Computed values

According to r2SCAN, a defect pair of the H interstitial and an O vacancy in baddeleyite (ZrO₂) (charge -1, at a 4-fold site of O, C1 symmetry, local vibrational mode: the 2nd highest of 2) (remark: the structure may be metastable in r2SCAN) has a KE(defect H)/KE(mode) of 0.94 and a squared amplitude of the normalised mass-weighted eigenvector on one O atom at a distance of 2.32 Å from the defect H of 0.03.
At the r2SCAN level, a defect pair of the N interstitial and Sn substituting for Hf in baddeleyite-type HfO₂ (charge +1, C1 symmetry, local vibrational mode: the only one) shows a KE(defect N)/KE(mode) of 0.52, a squared amplitude of the normalised mass-weighted eigenvector on one O atom at a distance of 1.45 Å from the defect N of 0.34 and a squared amplitude of the normalised mass-weighted eigenvector on one O atom at a distance of 1.52 Å from the defect N of 0.10.
At the r2SCAN level, F on O's site next to P on Si's site in alpha-quartz SiO2 (P3221) (charge 0, C1 symmetry, local vibrational mode: the 2nd highest of 3, mainly a stretch of Si-F, in a phonon gap) shows a KE(defect F)/KE(mode) of 0.43, a squared amplitude of the normalized mass-weighted eigenvector on a Si atom 1.57 Å from the defect F of 0.38, a squared amplitude of the normalised mass-weighted eigenvector on one O atom at a distance of 1.63 Å from the defect P of 0.05, a squared amplitude of the normalised mass-weighted eigenvector on one O atom at a distance of 1.64 Å from the defect P of 0.03 and a polar angle θ of the displacement relative to c (defect F) of 45 deg.
According to r2SCAN, a defect pair of antisite Si on the N sublattice and O substituting for N in beta-Si₃N₄ (#176) (charge -2, C1 symmetry, local vibrational mode: the only one, in a phonon gap) (remark: may lie within the host's longitudinal optical band) has a squared amplitude of the normalized mass-weighted eigenvector on a Si atom 1.64 Å from the defect O of 0.19, a KE(defect O)/KE(mode) of 0.16, a squared amplitude of the normalized mass-weighted eigenvector on a Si atom 1.63 Å from the defect O of 0.16 and a mode KE fraction on one nearby Si of 0.07.
At the r2SCAN level, Cl on C's site next to Si on C's site in 4H-SiC (P63mc) (4H polytype, charge +3, C1 symmetry, local vibrational mode: the highest of 2, in a phonon gap) shows a KE(defect Si)/KE(mode) of 0.36, a fractional contribution of a nearby carbon atom to the kinetic energy of the mode (greater of 2 such contributions) of 0.13, a proportion of the vibrational mode's kinetic energy localised on one silicon atom 2.12 Å from the defect's silicon of 0.11, a proportion of the vibrational mode's kinetic energy localised on one silicon atom 2.14 Å from the defect's silicon of 0.09, a mode kinetic energy fraction on the smaller contributor of 2 nearby C atoms of 0.07 and a proportion of the vibrational mode's kinetic energy localised on one silicon atom 2.17 Å from the defect's silicon of 0.03.
According to r2SCAN, a defect pair of the H interstitial and Ga substituting for Hf in ordered Hf₀.₅Zr₀.₅O₂ (#7) (polar orthorhombic phase, Hf and Zr in alternate (001) planes, charge -2, C1 symmetry, local vibrational mode: the 3rd highest of 3) (remark: the structure may be metastable in r2SCAN) has a KE(defect H)/KE(mode) of 0.91, a squared amplitude of the normalised mass-weighted eigenvector on one O atom at a distance of 2.13 Å from the defect H of 0.04 and a squared amplitude of the normalised mass-weighted eigenvector on one O atom at a distance of 2.30 Å from the defect H of 0.02.
According to r2SCAN, a defect pair of the Cl interstitial and C at a substitutional site in Si (charge -1, Cs but nearly C3v symmetry, local vibrational mode: the 3rd highest of 3, mainly a stretch of Si-Cl) has a KE(defect Cl)/KE(mode) of 0.54, a squared amplitude of the normalized mass-weighted eigenvector on a Si atom 2.04 Å from the defect Cl of 0.38, a KE(defect C)/KE(mode) of 0.05 and an angle between ⟨111⟩ and the displacement of the defect Cl atom of 1 deg.
At the r2SCAN level, a defect pair of the H interstitial and an Al vacancy in AlN (charge 0, Cs symmetry, local vibrational mode: the highest of 3, mainly a stretch of N-H) (remark: the ground state's spin is unsure) shows a KE(defect H)/KE(mode) of 0.94, a squared amplitude of the normalised mass-weighted eigenvector on one N atom at a distance of 1.03 Å from the defect H of 0.06 and a polar angle θ of the displacement relative to c (defect H) of 71 deg.
According to r2SCAN, a defect pair of C substituting for Al and C substituting for Al in alpha-Al₂O₃ (#167) (charge +2, Ci symmetry, local vibrational mode: the 5th highest of 6, mostly of atoms other than the defect's C and C) has a fraction of the mode's kinetic energy on an O atom 1.32 Å from the defect's C (larger fraction of 2 such atoms) of 0.17, a kinetic energy distribution (KED) fraction for the more weakly contributing of 2 O atoms located 1.32 Å from the defect C of 0.17, a fraction of the mode's kinetic energy on an O atom 1.31 Å from the defect's C (larger fraction of 2 such atoms) of 0.16, a kinetic energy distribution (KED) fraction for the more weakly contributing of 2 O atoms located 1.31 Å from the defect C of 0.16, a fraction of the mode's kinetic energy on an O atom 1.27 Å from the defect's C (larger fraction of 2 such atoms) of 0.15 and a kinetic energy distribution (KED) fraction for the more weakly contributing of 2 O atoms located 1.27 Å from the defect C of 0.15.
According to r2SCAN, a defect pair of Si substituting for As and S substituting for As in GaAs (charge 0, Cs symmetry, local vibrational mode: the highest of 3) has a KE(defect Si)/KE(mode) of 0.79, a mode KE fraction on one Ga at 2.37 Å from defect Si (higher of 2 values) of 0.10, a fraction of the mode's kinetic energy on a Ga atom 2.37 Å from the defect's Si atom (smaller fraction of 2 such atoms) of 0.10 and an angle between ⟨110⟩ and the displacement of the defect Si atom of 1 deg.
At the r2SCAN level, a defect pair of the H interstitial and Mg substituting for Zn in ZnO (charge +1, Cs symmetry, local vibrational mode: the highest of 7 found about its light atoms, mainly a stretch of O-H) shows a KE(defect H)/KE(mode) of 0.94, a squared amplitude of the normalised mass-weighted eigenvector on one O atom at a distance of 0.97 Å from the defect H of 0.06 and a polar angle θ of the displacement relative to c (defect H) of 14 deg.
At the r2SCAN level, Hf on Ga's site next to interstitial H in β-Ga2O3 (C2/m) (charge 0, at a 6-fold site of Ga, Cs symmetry, local vibrational mode: the highest of 3) shows a KE(defect H)/KE(mode) of 0.95, a fraction of the mode's kinetic energy on an O atom 2.14 Å from the defect's H (larger fraction of 2 such atoms) of 0.02 and a kinetic energy distribution (KED) fraction for the more weakly contributing of 2 O atoms located 2.14 Å from the defect H of 0.02.
According to r2SCAN, the O interstitial in GaN (charge 0, Cs symmetry, local vibrational mode: the 2nd highest of 3, in a phonon gap) has a squared amplitude of the normalised mass-weighted eigenvector on one N atom at a distance of 1.46 Å from the defect O of 0.58, a KE(defect O)/KE(mode) of 0.10, a fractional contribution of a nearby gallium atom to the kinetic energy of the mode (greater of 2 such contributions) of 0.07, a mode kinetic energy fraction on the smaller contributor of 2 nearby Ga atoms of 0.07 and a squared amplitude of the normalized mass-weighted eigenvector on a Ga atom 1.95 Å from the defect O of 0.06.
According to r2SCAN, a defect pair of the H interstitial and N substituting for O in zircon-type HfSiO₄ (charge 0, C1 symmetry, local vibrational mode: the highest of 3, mainly a stretch of N-H) has a KE(defect H)/KE(mode) of 0.94, a KE(defect N)/KE(mode) of 0.06 and a polar angle θ of the displacement relative to c (defect H) of 89 deg.
According to r2SCAN, a defect pair of the H interstitial and Si at a substitutional site in Ge (at the measured lattice, charge +1, C3v symmetry, local vibrational mode: the highest of 4, an asymmetric Si-H-Ge stretch) has a KE(defect H)/KE(mode) of 0.99 and an angle between ⟨111⟩ and the displacement of the defect H atom of 0 deg.
According to r2SCAN, interstitial H in h-BN (P63/mmc) (at the measured lattice, charge -1, C3v symmetry, local vibrational mode: the only one, mainly a stretch of B-H) has a KE(defect H)/KE(mode) of 0.94, a squared amplitude of the normalized mass-weighted eigenvector on a B atom 1.21 Å from the defect H of 0.06 and a polar angle θ of the displacement relative to c (defect H) of 0 deg.
According to r2SCAN, a defect pair of the O self-interstitial and Al substituting for Ga in InGaZnO₄ (#10) (Ga and Zn ordered in rows, charge 0, Cs symmetry, local vibrational mode: the highest of 2, mainly a stretch of O-O) has a squared amplitude of the normalized mass-weighted eigenvector on one O atom at a distance of 1.45 Å from the defect O of 0.53 and a KE(defect O)/KE(mode) of 0.46.
At the r2SCAN level, Si substituting for Y in cubic Y₂O₃ (#206) (charge +1, C2 symmetry, local vibrational mode: the 2nd highest of 4) shows a KE(defect Si)/KE(mode) of 0.32, a fraction of the mode's kinetic energy on an O atom 1.69 Å from the defect's Si (larger fraction of 2 such atoms) of 0.32, a kinetic energy distribution (KED) fraction for the more weakly contributing of 2 O atoms located 1.69 Å from the defect Si of 0.29 and an angle between ⟨100⟩ and the displacement of the defect Si atom of 2 deg.
At the r2SCAN level, a defect pair of the H interstitial and N substituting for Se in 2H-WSe₂ (2H polytype, at the measured lattice, charge 0, C3v symmetry, local vibrational mode: the 2nd highest of 5, a bend or wag of H across its bond to N, 2-fold degenerate) shows a KE(defect H)/KE(mode) of 0.91 and a KE(defect N)/KE(mode) of 0.09.
At the r2SCAN level, a defect pair of the H interstitial and a Si vacancy in zinc-blende Si₀.₅Ge₀.₅ (#216) (an ordered alloy, charge -1, C3v symmetry, local vibrational mode: the highest of 2, mainly a stretch of Ge-H) (remark: the ground state's spin is unsure; another spin is lower in r2SCAN) shows a KE(defect H)/KE(mode) of 0.99 and an angle between ⟨111⟩ and the displacement of the defect H atom of 0 deg.
According to r2SCAN, a defect pair of Ti substituting for Mg and B substituting for Mg in MgO (charge +2, C1 but nearly Cs symmetry, local vibrational mode: the highest of 4) has a KE(defect B)/KE(mode) of 0.74, a fraction of the mode's kinetic energy on an O atom 1.41 Å from the defect's B (larger fraction of 2 such atoms) of 0.12, a kinetic energy distribution (KED) fraction for the more weakly contributing of 2 O atoms located 1.41 Å from the defect B of 0.10 and an angle between ⟨110⟩ and the displacement of the defect B atom of 5 deg.
According to r2SCAN, a defect pair of C substituting for O and Al substituting for In in c-In₂O₃ (charge +4, C1 symmetry, local vibrational mode: the highest of 7 found about its light atoms, mainly a stretch of O-C) (remark: further local modes may be missing) has a KE(defect C)/KE(mode) of 0.62, a fraction of the mode's kinetic energy on an O atom 1.28 Å from the defect's C (larger fraction of 2 such atoms) of 0.34, a kinetic energy distribution (KED) fraction for the more weakly contributing of 2 O atoms located 1.28 Å from the defect C of 0.03 and an angle between ⟨111⟩ and the displacement of the defect C atom of 23 deg.
At the r2SCAN level, a defect pair of the H interstitial and an O vacancy in sinoite (Si₂N₂O) (charge -2, C1 symmetry, local vibrational mode: the only one, mainly a stretch of Si-H) shows a KE(defect H)/KE(mode) of 0.97 and a squared amplitude of the normalized mass-weighted eigenvector on a Si atom 1.56 Å from the defect H of 0.02.
According to r2SCAN, a defect pair of the H interstitial and an O vacancy in rutile SnO₂ (#136) (charge +1, C2v symmetry, local vibrational mode: the highest of 3) (remark: the H fills the vacancy) has a KE(defect H)/KE(mode) of 0.92, a squared amplitude of the normalised mass-weighted eigenvector on one O atom at a distance of 2.56 Å from the defect H of 0.04 and a polar angle θ of the displacement relative to c (defect H) of 90 deg.